{"compound": "O vacancy decorated with 2 H atoms near the amorphous SiO₂/amorphous InGaZnO₄ interface", "system": "a-InGaZnO₄ side of interface 2, d = 0.7 Å", "method": "hybrid DFT (HSE06)", "remark": "one site in one model; a lower structure may be missing; the passivant doesn't stay bonded at the defect; includes a wider rearrangement of the stack; an unsure charge correction; its depth differs with its charge; not checked against measurements", "E_bind (>0 if bound) with respect to 2 separate H_i at 4.1 Å inside a-SiO₂, E_F at the a-InGaZnO₄ valence-band maximum [eV]": 1.42, "BE (positive if bound) vs. 2 separate interstitial H 4.1 Å into a-SiO₂, E_F set at the a-InGaZnO₄ CBM [eV]": 1.42}